First-principles data

Task: estimate the MN12-SX result for SeTe in C2/m.
Answer: mean density of states in a window of roughly ±0.2 eV centred on EF 0.217 states/eV per atom and ⟨vF⟩ 8.848 10⁵ m/s

Task: estimate the AM05 result for Ti2BN in No. 63 (uniaxial strain ∥ [010]: +3%).
Answer: mean density of states in a window of roughly ±0.2 eV centred on EF 0.378 states/eV per atom

Task: estimate the optPBE-vdW result for Ni2V2Si3Ge in No. 99.
Answer: mean density of states in a window of roughly ±0.2 eV centred on EF 0.718 states/eV per atom

Q: What does MS2 give for AlB2N2P in Imm2?
A: The mean density of states in a window of roughly ±0.2 eV centred on EF is 0.119 states/eV per atom.

Task: estimate the DFT-PBEsol result for W2InC in No. 194.
Answer: mean density of states in a window of roughly ±0.2 eV centred on EF 0.630 states/eV per atom

Q: What does r²SCAN-L give for AgSnBi2Te4 in No. 10 (at 8 gigapascals)?
A: The mean density of states in a window of roughly ±0.2 eV centred on EF is 0.376 states/eV per atom.

Q: What does rVV10 give for Hf2FeN in No. 194?
A: The mean density of states in a window of roughly ±0.2 eV centred on EF is 0.427 states/eV per atom, the spin polarization near the Fermi level is 5.56 % and the largest atomic spin magnetic moment is 1.271 μB.

Q: What does DFT-r2SCAN give for BaCuZn2 in No. 63 (+3% biaxial (100) strain at constant perpendicular cell length) (remark: doubtful: the average over energy may be far from the value at the Fermi level itself, and can even change the other way)?
A: The mean density of states in a window of roughly ±0.2 eV centred on EF is 0.445 states/eV per atom.

Q: What does DFT-PBEsol give for Sc2In in No. 139?
A: The mean density of states in a window of roughly ±0.2 eV centred on EF is 1.151 states/eV per atom and the ⟨vF⟩ is 2.173 10⁵ m/s.

Q: What does MS0 give for In5N2PAs2 in No. 160?
A: The mean density of states in a window of roughly ±0.2 eV centred on EF is 0.079 states/eV per atom.

Q: What does PBEsol+SOC give for VPt2S6 in No. 164?
A: The mean density of states in a window of roughly ±0.2 eV centred on EF is 0.270 states/eV per atom, the largest atomic spin magnetic moment is 1.179 μB and the magnitude of the largest atomic orbital magnetic moment is 0.021 μB.

Q: What does TASK give for rutile-type ruthenium(IV) oxide?
A: The mean density of states in a window of roughly ±0.2 eV centred on EF is 0.518 states/eV per atom.

Task: estimate the TM result for Cu3Au-type PtNi3.
Answer: mean density of states in a window of roughly ±0.2 eV centred on EF 1.380 states/eV per atom, ⟨vF⟩ 2.751 10⁵ m/s, spin polarization near the Fermi level -68.81 % and largest atomic spin magnetic moment 0.762 μB

Task: estimate the DFT (LDA) result for a 2D slab of tantalum(IV) sulfide (uniaxial strain εyy = -1.2%, y in-plane and ⊥ shortest lattice vector).
Answer: mean density of states in a window of roughly ±0.2 eV centred on EF 0.791 states/eV per atom

Q: What does DFT-PBEsol give for Co7Cu in No. 44 (remark: doubtful: the average over energy may be far from the value at the Fermi level itself, and can even change the other way)?
A: The mean density of states in a window of roughly ±0.2 eV centred on EF is 0.923 states/eV per atom.

Q: What does HSE06+D3(BJ) give for 1T-SiTe2 in P-3m1 (-1.2% uniaxial strain along [1-100]) (remark: doubtful: the k-mesh, or the interpolation on it, may be too coarse)?
A: The mean density of states in a window of roughly ±0.2 eV centred on EF is 0.313 states/eV per atom.

Q: What does DFT-HSE06 give for Ag3Cl5 in No. 12 (uniaxial strain ∥ [010]: +3%)?
A: The mean density of states in a window of roughly ±0.2 eV centred on EF is 0.169 states/eV per atom.

Q: What does LAK give for YCoOsGe2 in No. 119?
A: The mean density of states in a window of roughly ±0.2 eV centred on EF is 0.397 states/eV per atom.

Task: estimate the DFT-r2SCAN result for Ni6Se in No. 166.
Answer: mean density of states in a window of roughly ±0.2 eV centred on EF 1.054 states/eV per atom

Q: What does r²SCAN-L give for V3Ir3Ge2Si in No. 189?
A: The mean density of states in a window of roughly ±0.2 eV centred on EF is 0.578 states/eV per atom, the spin polarization near the Fermi level is 32.52 % and the largest atomic spin magnetic moment is 1.660 μB.

Q: What does DFT-PBEsol give for tetragonal molybdenum monoboride (at 10 gigapascals)?
A: The mean density of states in a window of roughly ±0.2 eV centred on EF is 0.315 states/eV per atom.

Q: What does DFT (LDA) give for Hf4CrFe3 in No. 123?
A: The mean density of states in a window of roughly ±0.2 eV centred on EF is 0.763 states/eV per atom, the spin polarization near the Fermi level is -20.35 % and the largest atomic spin magnetic moment is 1.066 μB.

Task: estimate the DFT-HSE06 result for Ir3Fe3Cu2 in Cmmm (-1.2% biaxial strain in the (001) plane).
Answer: mean density of states in a window of roughly ±0.2 eV centred on EF 0.360 states/eV per atom, spin polarization near the Fermi level -25.13 % and largest atomic spin magnetic moment 3.548 μB

Task: estimate the MGGAC result for TaCrW2C3 in No. 160.
Answer: mean density of states in a window of roughly ±0.2 eV centred on EF 0.524 states/eV per atom